First-principles data

## HfPt2S3Se3 (P3m1, no. 156), Bi dopant on a Se site (site 2 of 3), 1 of 12 replaced
HSE06+D3(BJ) results
remark: doubtful
total spin moment per cell: 0.000 μ_B
maximum atom-resolved spin moment: 0.000 μ_B

## InTaO4 (Pnc2), Hg substituting for In, 1 in 4
r2SCAN+D3(BJ) results
total spin moment per cell: 1 μ_B
maximum atom-resolved spin moment: 0.243 μ_B

## PtPdS4 (P21/c, no. 14), I dopant on a S site (next to 2 Pd and 1 S), doped with 3.12% iodine
AK13 results
total spin moment per cell: 0.998 μ_B
maximum atom-resolved spin moment: 0.424 μ_B

## Ba2AgO6I (R-3, no. 148), Te dopant on an I site, 1 of 4 replaced
DSH results
remark: doubtful
total spin moment per cell: 0.250 μ_B
maximum atom-resolved spin moment: 0.042 μ_B

## chalcopyrite AgInS2, Rh dopant on an Ag site, 1 of 8 replaced
PBEsol results
remark: doubtful: the moment doesn't fit the electron count, so bands are partly filled on this k-mesh
total spin moment per cell: 1.111 μ_B
maximum atom-resolved spin moment: 0.548 μ_B

## LiIrF6 (R-3, no. 148), Mg dopant on a Li site, 1 of 4 replaced
HSE06 results
total spin moment per cell: 7 μ_B
maximum atom-resolved spin moment: 1.393 μ_B

## tetragonal SrHfO3 (I4/mcm), Ta substituting for Hf, 12.5% Ta
HSE06 results
remark: doubtful
total spin moment per cell: 1 μ_B
maximum atom-resolved spin moment: 0.328 μ_B

## Cd2Zn2Se3Te (C2, no. 5), Bi dopant on a Te site, 1 of 4 replaced
r²SCAN results
remark: doubtful
total spin moment per cell: 0.333 μ_B
maximum atom-resolved spin moment: 0.090 μ_B

## Ga3AlAs4 (R3m), Pb substituting for Al (site 2 of 2), 1 in 6
r²SCAN results
remark: doubtful
total spin moment per cell: 0.368 μ_B
maximum atom-resolved spin moment: 0.038 μ_B

## Ba3Hf2MnO9 (P-3m1, no. 164), neutral Ba vacancy (site 2 of 2), supercell size: 30 atoms
BEEF-vdW results
total spin moment per cell: 4.007 μ_B
maximum atom-resolved spin moment: 2.394 μ_B

## fergusonite LaNbO4, Ca dopant on a La site, 1 of 4 replaced
r²SCAN results
total spin moment per cell: 1 μ_B
maximum atom-resolved spin moment: 0.109 μ_B

## Cs3KAg2Sb2 (Pm), Hg substituting for Ag, 1 in 8
PBEsol results
remark: doubtful
total spin moment per cell: 0.249 μ_B
maximum atom-resolved spin moment: 0.023 μ_B

## NaNiAsO4 (R-3, no. 148), H dopant on an O site (3-fold site), 1 of 24 replaced
EV93 results
total spin moment per cell: 11 μ_B
maximum atom-resolved spin moment: 1.620 μ_B

## FeSeO3F (P21/c), neutral Se-on-Fe antisite, 48-atom cell
r²SCAN results
remark: not the ground state
total spin moment per cell: 34 μ_B
maximum atom-resolved spin moment: 4.041 μ_B

## SrMg2WN4 (Pmn21, no. 31), neutral Mg vacancy, supercell size: 32 atoms
MS0 results
total spin moment per cell: 2 μ_B
maximum atom-resolved spin moment: 0.359 μ_B

## Sr3Sn2O7 (Cmcm), Ag substituting for Sr (8-fold site), 1 in 6
PBEsol results
total spin moment per cell: 1 μ_B
maximum atom-resolved spin moment: 0.301 μ_B

## CdZn7S6Se2 (P3m1, no. 156), neutral Zn vacancy (site 4 of 7), supercell size: 48 atoms
r2SCAN+rVV10 results
remark: doubtful: the moment doesn't fit the electron count, so bands are partly filled on this k-mesh
total spin moment per cell: 0.750 μ_B
maximum atom-resolved spin moment: 0.099 μ_B

## Y3Sc2Al2N7 (C2/m, no. 12), O dopant on a N site (next to 3 Al and 3 Y), 1 of 21 replaced
LDA results
remark: doubtful
total spin moment per cell: 0.005 μ_B
maximum atom-resolved spin moment: 0.000 μ_B

## GaAl3As4 (Cm, no. 8), neutral interstitial As, supercell size: 32 atoms
LDA results
remark: doubtful
total spin moment per cell: 0.000 μ_B
maximum atom-resolved spin moment: 0.000 μ_B

## Ga5AlN5As (P3, no. 143), neutral Ga vacancy (site 3 of 3), supercell size: 36 atoms
PBEsol results
remark: doubtful: the moment doesn't fit the electron count, so bands are partly filled on this k-mesh
total spin moment per cell: 2.851 μ_B
maximum atom-resolved spin moment: 0.315 μ_B

## KNaAl2Si2 (P4mm, no. 99), neutral Al vacancy, supercell size: 48 atoms
HSE06 results
remark: doubtful
total spin moment per cell: 1 μ_B

## Fr3TeSe (P3, no. 143), Sb dopant on a Se site, 1 of 6 replaced
r²SCAN results
total spin moment per cell: 1 μ_B
maximum atom-resolved spin moment: 0.271 μ_B

## Zr2TiVS8 (P-3m1, no. 164), Cl dopant on a S site (site 1 of 4), 1 of 24 replaced
r2SCAN+D3(BJ) results
total spin moment per cell: 4 μ_B

## ZnN6 (P1, no. 1), Ni dopant on a Zn site, 1 of 4 replaced
r2SCAN+rVV10 results
total spin moment per cell: 2 μ_B
maximum atom-resolved spin moment: 1.563 μ_B

## BaSe3 (Cmcm, no. 63), As dopant on a Se site (5-fold site), 1 of 24 replaced
PBEsol results
remark: doubtful: the moment doesn't fit the electron count, so bands are partly filled on this k-mesh
total spin moment per cell: 0.832 μ_B
maximum atom-resolved spin moment: 0.193 μ_B

## Cd2HgZnTe4 (P-42m, no. 111), Mn dopant on a Zn site, 1 of 4 replaced
LDA results
total spin moment per cell: 5 μ_B
maximum atom-resolved spin moment: 4.349 μ_B

## SrMg2H6 (P4/mmm, no. 123), neutral H vacancy (site 3 of 3), supercell size: 72 atoms
mBJ results
total spin moment per cell: 1 μ_B
maximum atom-resolved spin moment: 0.034 μ_B

## In5Ga3Se4S4 (P1, no. 1), Br dopant on a Se site (site 2 of 4), 1 of 8 replaced
rVV10 results
remark: doubtful
total spin moment per cell: 0.333 μ_B
maximum atom-resolved spin moment: 0.037 μ_B

## VSe (Cmcm, no. 63), Hf dopant on a vanadium site, 1 of 16 replaced
r²SCAN results
total spin moment per cell: 1 μ_B
maximum atom-resolved spin moment: 2.540 μ_B

## PbMn2I6 (C2/m, no. 12), neutral antisite Pb on the I sublattice (next to 1 Mn and 2 Pb), supercell size: 36 atoms
BEEF-vdW results
total spin moment per cell: 39 μ_B
maximum atom-resolved spin moment: 4.400 μ_B

## Ti4RhCo (P4/mmm, no. 123), neutral antisite Rh on the Co sublattice, supercell size: 24 atoms
HISS results
remark: doubtful
total spin moment per cell: 1.752 μ_B
maximum atom-resolved spin moment: 1.645 μ_B

## VPt2SSe5, neutral Se vacancy (site 5 of 5) in a sheet, 27-atom cell
GAM results
total spin moment per cell: 2.999 μ_B
maximum atom-resolved spin moment: 1.459 μ_B